Within DFT (r2SCAN), a symmetric Σ5 [001] tilt grain boundary on the (210) plane of CsCl-type RuAl containing S in place of Al (2.51 solute atoms per nm²) is found to have a minimum S–Ru separation of 2.28 Å, a minimum S–Al separation of 2.74 Å and a solute-induced expansion normal to the boundary (relative to the clean boundary) of 0.00 Å.